Simulation summary

hafnium telluride Hf₂Te (#12) / HSE / volume per atom: 24.1 A^3/atom